Calculated properties

When the aqueous cleavage of the Ge-Ge bond of Ge(GeH3)2(OH)-GeH3 (a cluster model of germanium) by HF (3 further explicit waters, etchant at 1 mol/L, an alternative to the lowest path found, direct path with no adduct) is calculated with ωB97M-V/C-PCM//B3LYP-D4 (remark: this method missed its lab check; rough, as a constrained structure stands in for a saddle; ωB97M-V's barriers for Ge and SiGe are far above those from measured etch rates), the ΔG‡ at 25 °C (maximum rise in G from the reactants or any prior minimum) is 163.0 kJ mol⁻¹.
When the aqueous Ge(OH)3-Cl + OH⁻ reaction (Ge-Cl bond broken) (3 further explicit waters, etchant at 1 mol/L, associative path) is calculated with PBE0-D3(BJ)/SMD//B3LYP-D4 (remark: this method missed its lab check), the ΔG‡ at 25 °C (maximum rise in G from the reactants or any prior minimum) is 39.3 kJ mol⁻¹ and the base-10 logarithm of the per-bond Eyring rate in s⁻¹ at 25 °C and an etchant concentration of 1 mol L⁻¹ is 5.9.
We ran r²SCAN-D4/SMD//B3LYP-D4 on the aqueous cleavage of the Si-N bond of Si(NHSiH3)2(OH)-NHSiH3 (a cluster model of silicon nitride) by H3PO4 with H3O⁺ (3 further explicit waters, etchant at 1 mol/L, its parts already together, a second alternative to the lowest path found, associative path) (remark: this method missed its lab check; ωB97M-V's Si-N barriers are far below those from measured etch rates) and found that its ΔG‡ at 25 °C (maximum rise in G from the reactants or any prior minimum) is 45.4 kJ mol⁻¹.
When the aqueous cleavage of the Si-F bond of Si(OSiH3)3-F (a cluster model of fluorinated SiO2) by acid hydrolysis with H3O⁺ (3 further explicit waters, etchant at 1 mol/L, an alternative to the lowest path found, associative path) is calculated with PBE0-D3(BJ)/SMD//B3LYP-D4 (remark: this method missed its lab check; probably too high, as the hydronium must stay beside the bond), the ΔG‡ at 25 °C (maximum rise in G from the reactants or any prior minimum) is 111.3 kJ mol⁻¹.
We ran LC-ωPBE-D3(BJ)/SMD//B3LYP-D4 on the aqueous cleavage of the As-O bond of As(OH)2-OAs(OH)2 (a cluster model of the native oxide of a III-V compound of As) by H3PO4 (3 further explicit waters, etchant at 1 mol/L, direct path with no adduct) (remark: this method missed its lab check) and found that its ΔG‡ at 25 °C (maximum rise in G from the reactants or any prior minimum) is 65.3 kJ mol⁻¹ and its base-10 logarithm of the per-bond Eyring rate in s⁻¹ at 25 °C and an etchant concentration of 1 mol L⁻¹ is 1.3.
When Si–N bond cleavage by aqueous OH⁻ in the silicon nitride cluster model Si(NH2)2F-NHSiH3 (1 further explicit water, etchant at 1 mol/L, associative path) is calculated with LC-ωPBE-D3(BJ)/SMD//B3LYP-D4 (remark: this method missed its lab check; with so few waters the separated reactants lie too high, so the etchant seems too reactive; ωB97M-V's Si-N barriers are far below those from measured etch rates), the ΔG‡ at 25 °C (maximum rise in G from the reactants or any prior minimum) is 45.1 kJ mol⁻¹ and the base-10 logarithm of the per-bond Eyring rate in s⁻¹ at 25 °C and an etchant concentration of 1 mol L⁻¹ is 4.9.
When the aqueous-phase reaction of HF, aided by H3O⁺, with the silicon nitride model compound SiF3-N(SiH3)2 to break the Si–N bond (3 further explicit waters, etchant at 1 mol/L, its parts already together, associative path) is calculated with ωB97M-V/SMD//B3LYP-D4 (remark: this method missed its lab check; ωB97M-V's Si-N barriers are far below those from measured etch rates), the ΔG‡ at 25 °C (maximum rise in G from the reactants or any prior minimum) is 44.9 kJ mol⁻¹ and the log10(k_Eyring/s⁻¹) per bond at 25 °C with 1 mol/L pre-associated etchant is 4.9.
When the aqueous cleavage of the Si-O bond of Si(OH)3-OAl(OH)2(H2O) (a cluster model of a silicate of Al) by water (helped by H3PO4) (3 further explicit waters, etchant at 1 mol/L, associative path) is calculated with LC-ωPBE-D3(BJ)/SMD//B3LYP-D4 (remark: this method missed its lab check; the metal has fewer neighbors than in many solids, so may react far more easily than its film; the metal may hold too few waters; forms with a further bridge, which can be much lower, were left out), the ΔG‡ at 25 °C (maximum rise in G from the reactants or any prior minimum) is 76.3 kJ mol⁻¹ and the base-10 logarithm of the per-bond Eyring rate in s⁻¹ at 25 °C and an etchant concentration of 1 mol L⁻¹ is -0.6.
We ran r²SCAN-D4/SMD//B3LYP-D4 on Si–O bond cleavage by HF in the low-k organosilicate cluster model Si(CH3)(OH)2-OSi(OH)3 in aqueous solution (3 further explicit waters, etchant at 1 mol/L, an alternative to the lowest path found, associative path) (remark: this method missed its lab check) and found that its ΔG‡ at 25 °C (maximum rise in G from the reactants or any prior minimum) is 66.9 kJ mol⁻¹.
When the aqueous cleavage of the Si-N bond of SiF2-NH in the ring SiF2NH(SiH2NH)2 (a cluster model of silicon nitride) by water (3 further explicit waters, in pure water, associative path) is calculated with PBE0-D3(BJ)/SMD//B3LYP-D4 (remark: this method missed its lab check; ωB97M-V's Si-N barriers are far below those from measured etch rates), the ΔG‡ at 25 °C (maximum rise in G from the reactants or any prior minimum) is 57.2 kJ mol⁻¹ and the log10 of the Eyring rate constant per bond (s⁻¹) in pure water at 25 °C is 2.8.
When the aqueous cleavage of the Si-Si bond of SiH-Si under the dimer of a nine-atom cage cut from Si(100) and capped with H (a cluster model of silicon) by HF (3 further explicit waters, etchant at 1 mol/L, an alternative to the lowest path found, direct path with no adduct) is calculated with ωB97M-V/C-PCM//B3LYP-D4 (remark: this method missed its lab check), the ΔG‡ at 25 °C (maximum rise in G from the reactants or any prior minimum) is 131.1 kJ mol⁻¹.
We ran PBE0-D3(BJ)/SMD//B3LYP-D4 on the aqueous cleavage of the Ge-Si bond of GeH2(OH)-SiH3 (a cluster model of SiGe) by HF2⁻ (3 further explicit waters, etchant at 1 mol/L, an alternative to the lowest path found, associative path) (remark: this method missed its lab check; ωB97M-V's barriers for Ge and SiGe are far above those from measured etch rates) and found that its ΔG‡ at 25 °C (maximum rise in G from the reactants or any prior minimum) is 146.4 kJ mol⁻¹.
We ran PBE0-D3(BJ)/SMD//B3LYP-D4 on the aqueous cleavage of the Ge-Si bond of Ge(OSiH3)3-SiH3 (a cluster model of SiGe under its native oxide) by HF2⁻ (3 further explicit waters, etchant at 1 mol/L, an alternative to the lowest path found, associative path) (remark: this method missed its lab check; ωB97M-V's barriers for Ge and SiGe are far above those from measured etch rates) and found that its ΔG‡ at 25 °C (maximum rise in G from the reactants or any prior minimum) is 173.7 kJ mol⁻¹.
We ran LC-ωPBE-D3(BJ)/SMD//B3LYP-D4 on HF2⁻-mediated Si–Ge bond scission in the SiGe model cluster Si(GeH3)3-GeH3 in water (3 further explicit waters, etchant at 1 mol/L, associative path) (remark: this method missed its lab check; ωB97M-V's barriers for Ge and SiGe are far above those from measured etch rates) and found that its ΔG‡ at 25 °C (maximum rise in G from the reactants or any prior minimum) is 124.5 kJ mol⁻¹ and its base-10 logarithm of the per-bond Eyring rate in s⁻¹ at 25 °C and an etchant concentration of 1 mol L⁻¹ is -9.0.
We ran ωB97M-V/SMD//B3LYP-D4 on the aqueous cleavage of the P-O bond of PO(OH)2-OPO(OH)2 (a cluster model of phosphosilicate glass) by F⁻ (3 further explicit waters, etchant at 1 mol/L, associative path) (remark: this method missed its lab check) and found that its ΔG‡ at 25 °C (maximum rise in G from the reactants or any prior minimum) is 77.1 kJ mol⁻¹, its base-10 logarithm of the per-bond Eyring rate in s⁻¹ at 25 °C and an etchant concentration of 1 mol L⁻¹ is -0.7 and its log_10 of the per-bond second-order Eyring rate constant (M⁻¹ s⁻¹) at 25 °C in the dilute limit is 7.3.
When the aqueous cleavage of the Si-N bond of SiF3-N(SiH3)2 (a cluster model of silicon nitride) by HO2⁻ (keeping its O-O bond) (3 further explicit waters, etchant at 1 mol/L, associative path) is calculated with LC-ωPBE-D3(BJ)/SMD//B3LYP-D4 (remark: this method missed its lab check; ωB97M-V's Si-N barriers are far below those from measured etch rates), the activation free energy at 25 °C (largest rise from the reactants or any earlier minimum, on or off the pathway) is 73.1 kJ mol⁻¹ and the base-10 logarithm of the per-bond Eyring rate in s⁻¹ at 25 °C and an etchant concentration of 1 mol L⁻¹ is 0.0.